Computed values

PBEsol gives an isolated sheet of Ta2SiSe2 (keeping the Ta2SiS2 lattice) an average nearest-neighbour interatomic distance of 2.537 Å, a vertical height h between the lowest and highest atoms of 6.219 Å and an average distance from the Se site to its 3 nearest neighbors of 2.625 Å.

PBEsol gives GaScMgO4 (R3m, No. 160) ((0001) biaxial strain, ε∥ = +1.6%, ε⊥ = 0) an average nearest-neighbour interatomic distance of 1.991 Å, a minimum distance from Ga to its nearest neighbors of 1.931 Å and a maximum first-shell bond length around gallium of 1.970 Å.

PBEsol gives AlGaInAs3 (P3m1, No. 156) (keeping the InGaAlSb3 lattice) an average nearest-neighbour interatomic distance of 2.665 Å and an average distance from the As site to its 4 nearest neighbors of 2.716 Å.

PBE predicts that an isolated sheet of Pt3Te2 (biaxial strain ε∥ = -2%) has an average nearest-neighbour interatomic distance of 2.671 Å, a vertical height h between the lowest and highest atoms of 5.268 Å, a minimum distance from Te to its nearest neighbors of 2.634 Å and a maximum first-shell bond length around tellurium of 2.726 Å.

PBEsol gives SnGeO4 (Cmmm, No. 65) (under +1.8% shear between [001] and [010]) an average nearest-neighbour interatomic distance of 1.924 Å, a minimum distance from O to its nearest neighbors of 1.883 Å and a maximum first-shell bond length around oxygen of 2.080 Å.

PBEsol gives Al2O3 (R3m, No. 160) (+2.4% [0001] uniaxial strain, lateral dimensions fixed) an average nearest-neighbour interatomic distance of 1.879 Å, a minimum distance from Al to its nearest neighbors of 1.740 Å and a maximum first-shell bond length around aluminum of 2.010 Å.

PBE predicts that Pd7Pt7Li2 (Cm, No. 8) ((010) biaxial strain, ε∥ = +1.6%, ε⊥ = 0) has an average nearest-neighbour interatomic distance of 2.758 Å, a minimum distance from Li to its nearest neighbors of 2.761 Å and a maximum first-shell bond length around lithium of 2.855 Å.

PBE gives ilmenite TiNiO3 (R-3, No. 148) ((0001) biaxial strain, ε∥ = +2.4%, ε⊥ = 0) an average nearest-neighbour interatomic distance of 1.944 Å, a minimum distance from O to its nearest neighbors of 1.903 Å and a maximum first-shell bond length around oxygen of 2.152 Å.